First-principles data

Task: estimate the DFT-PBE result for neutral V_Mo in tetragonal Ru₆MoNb (space group P4/mmm) (+2% biaxial strain in the (001) plane, 32-atom supercell).
Answer: density of states within about 0.4 eV of the Fermi level 1.207 states/eV per atom

Q: What does DFT-PBEsol give for cubic TlLi₃Te₃ (space group Pm-3m)?
A: The density of states within about 0.4 eV of the Fermi level is 0.368 states/eV per atom.

Task: estimate the HSE06@PBE result for the (11-20) surface plane of rhombohedral PbSrF₄ (space group R-3m) (t_film = 8.4 Å).
Answer: ionization potential 7.48 eV

Task: estimate the revTPSS result for Sb_Ge (site 2 of 2) in monoclinic ZrHfGe₂O₈ (space group C2) (on 1 of 4 sublattice sites) (remark: doubtful: it includes the strain energy of another functional's geometry).
Answer: substitution energy 2.24 eV

Task: estimate the PBE+D3(BJ) result for monoclinic CaH₄CdO₄ (space group P2/m).
Answer: static dielectric constant 8.9

Q: What does DFT-PBEsol give for the (100) surface plane of monoclinic NbHfNO₃ (space group P2₁) (t_film = 5.0 Å)?
A: The ionization potential is 6.97 eV.

Task: estimate the DFT-PBE result for the (110) surface plane of Pt2Mo-type Ni₂V (space group Immm) (t_film = 10.2 Å).
Answer: density of states within about 0.2 eV of the Fermi level 0.918 states/eV per atom

Task: estimate the PET-MAD-S 1.6 (machine-learned potential) result for monoclinic CuAgHf₄ (space group C2/m).
Answer: lowest optical phonon at the zone centre (negative if imaginary) 26.10 cm⁻¹

Task: estimate the DFT-r2SCAN result for Mn_Fe in tetrataenite (FeNi) (on 1 of 16 sublattice sites).
Answer: density of states within about 0.4 eV of the Fermi level 0.570 states/eV per atom, spin polarisation near the Fermi level -54.42 %, net spin moment of the cell 55.98 μB and largest spin moment on one atom 3.337 μB

Q: What does DFT-PBE give for Sb_Sn (8-fold site) in shandite-type Sn₂Ni₃S₂ (on 1 of 8 sublattice sites) (remark: doubtful)?
A: The density of states within about 0.4 eV of the Fermi level is 0.457 states/eV per atom.

Task: estimate the DFT-PBEsol result for the (110) surface plane of rock-salt lead(II) selenide (space group Fm-3m) (t_film = 4.4 Å).
Answer: surface energy 0.28 J/m2

Task: estimate the TPSS result for Li substituting for Mg in η-MgZn2 (space group P63/mmc) (25% Li).
Answer: density of states within about 0.4 eV of the Fermi level 0.271 states/eV per atom

Q: What does DFT-PBE give for the (110) surface plane of cubic WHf (space group Pm-3m) (t_film = 9.3 Å)?
A: The work function is 4.42 eV.

Q: What does PBE+D3(BJ) give for a sheet of HfNBr (space group Pmmn) (3 layers)?
A: The ionization potential is 6.09 eV.

Q: What does DFT-PBEsol give for Mn2ZnAl (space group P4/mmm) (remark: without LO-TO splitting)?
A: The highest zone-center phonon is 319 cm-1.

Q: What does DFT-PBEsol give for the (11-20) surface plane of rhombohedral NbZrC₂ (space group R-3m) (t_film = 4.8 Å)?
A: The surface energy is 3.55 J/m2.